r2SCAN run on Mo (Im-3m), cleavage fracture on a (100) plane decorated with Cd_Mo substitutional defects, cadmium sheet concentration 2.52/nm², equivalent to 1 in every 4 primitive planar cells, neutral supercell, split at an interlayer distance of 1.58 Å (remark: r2SCAN probably overstates the clean faces' magnetism) finished: decohesion energy for complete rigid separation = 6.368 J m-2
DD-PBE0 on HSE06 geometries run on alpha-Al2O3 (R-3c), Ta_{Al}, charge -1, spin 3/2, about C3 symmetry, nucleus: Al with 6 O at 1.84 to 2.01 Å, 3.51 Å from the atom with the most spin, mean of 3 alike (remark: the isotropic part lacks core polarization) finished: a_iso(²⁷Al) = 7.93 MHz, b(²⁷Al) = (A∥ − A_iso)/2 = 0.67 MHz
one-shot HSE06 on r2SCAN+rVV10 orbitals and geometries run on antipolar Pbca Hf0.5Zr0.5O2 (211) slab in vacuum (5 cation layers), Miller indices referred to a 10.0 × 5.2 × 5.1 Å cell, alternating Hf and Zr planes, under +1.5% biaxial strain, clean surfaces (remark: not checked against measurements; it may have no barrier to the lower form; only metastable; the k-mesh can miss a band edge) finished: ionisation energy I measured to the upper of the slab's two vacuum levels = 7.74 eV, IE (lower-E_vac face) = 7.69 eV, EA (higher-vacuum-level surface) = 2.46 eV, depth of the conduction band minimum below the lower of the two surface vacuum levels = 2.42 eV, calculated band gap Eg (counting any surface states) = 5.27 eV
r2SCAN+rVV10 run on otherwise clean Si0.5Ge0.5(001)-2×1, strained to the lattice of Si (−2.0%), reaction AsH2* → AsH* + H* (decomposition of an adsorbed fragment; the group's H moves to a surface Si atom that is two bonds from its site, and its As atom bonds to a surface Ge atom that is two bonds from its site) at the two atoms of one dimer (Si-AsH2 and Si-H), 2.36 nm² cell (remark: this method missed its lab check on barriers; a state with two lone dangling bonds may have a lower, spin-polarized form; one random arrangement of the alloy; the reference surface relaxed to a lower form) finished: reverse activation energy = 0.88 eV
ωB97M-V//ωB97X-D3(BJ) run on RhCp(CO)2 + CH3SH → Rh(CH3S)(CO)2 + CpH (gas phase) (remark: this method missed its lab check on activation energies; the saddle lies below the separated products; part of the path wasn't followed, so the barrier may be higher) finished: enthalpic barrier at 298 K from infinitely separated reactants along the singlet reaction path = 76.3 kJ/mol
r2SCAN+rVV10 run on α-cristobalite SiO2(101) with 4.9 single silanols per nm², band of the bend of CH bonded to two C and Ru (mixed with the C-C stretch of CH bonded to two C and Ru; the highest in wavenumber of 5 such; 2 modes per cell) at the reacting site before the step O-Ru(C5H5)* + H2O → O-Ru(OH)* + CpH (earlier: RuCp2 binds at O-H and loses Cp as CpH), 1.6 nm² cell finished: contrib. of named motion to band = 56 %
HISS run on nitrogen dangling bond (two silicon neighbors) with added fluorine close to the interface between Si3N4 and (001) silicon, 4.1 angstroms inside the Si3N4 (amorphous) from interface 2 (remark: one site in one model; the site was built around H, so may be tight; a lower structure may be missing; not checked against measurements) finished: E_bind of F (isolated-atom reference, positive = stable against loss of the atom), same charge 0 with and without the atom = 1.68 eV, E_bind (isolated F atom reference, EF = E_VBM(Si), > 0 if bound) = 1.56 eV, binding energy Eb with respect to a free F atom (EF at Si mid-gap, Eb > 0 if bound) = 0.85 eV, fluorine binding energy referenced to the free atom for a Fermi level at the silicon conduction band edge (positive when bound) = 0.15 eV
rev-vdW-DF2 run on AlH2(N(CH3)2) adsorbed on Al/Cu-terminated η2-CuAl(001) (axes b < c < a) (remark: this method missed its lab check) finished: binding energy to the surface (negative if bound) = -2.59 eV, formation energy relative to Al(s), CH4(g), NH3(g) and H2(g) = -0.22 eV
r2SCAN run on rutile SnO2, V_{Sn}-Nb_{Sn} complex, lowest-energy configuration for each charge state (remark: not checked against measurements) finished: relaxation volume for q = -3, EF at the VBM = 7.7 Å^3, defect relaxation volume in charge state -3 at EF = E_CBM = -18.0 Å^3, gradient of formation energy against tensile biaxial strain, (001) plane, charge -3, p-type limit (EF at VBM) = -188 meV/%, strain derivative of the defect formation energy under uniaxial tension along [100], charge state -3, Fermi level at the VBM = -38 meV/%
DD-PBE0 on HSE06 geometries run on zincblende GaP, Ge_{P}, charge 0, spin 1/2, about C1 symmetry, nucleus: Ga with 3 P at 2.34 to 2.36 Å and 1 Ge at 2.52 Å, 2.52 Å from the atom with the most spin (remark: sensitive to the k-mesh) finished: spin density integrated over the atom's Voronoi cell = 0.111 electrons
PBEsol run on β-Si3N4(0001) (NH2: 6.0 nm⁻², NH: 6.0 nm⁻²), band of the rock of NH2 bonded to Si (3 modes per cell) at the reacting site before the step N-H* + Ru(EtCp)(dmpd) → N-Ru(EtCp)* + Hdmpd (dmpd = 2,4-dimethylpentadienyl), simulation cell of 1.5 nm² (remark: such values missed their lab check in r2SCAN+rVV10) finished: intensity-weighted mean harmonic frequency = 874 cm-1
PBEsol ΔSCF on r2SCAN+rVV10 geometries run on hydroxylated β-Ga2O3(010), with 5.8 terminal OH and 5.8 bridging OH per nm², F atom (bonded to Mo; F-Mo 1.86 Å) of intact adsorbed MoF6, coverage 0.73 per nm² (remark: its lab check passed, but had no case like this; at best metastable, as a reacted form is lower; a bond of the surface opens; less sure, as electrons probably drifted into a level that the hole pulls down) finished: F 1s BE (vs. E_vac of the adsorbate-free surface, one-point calibration to experiment) = 689.93 eV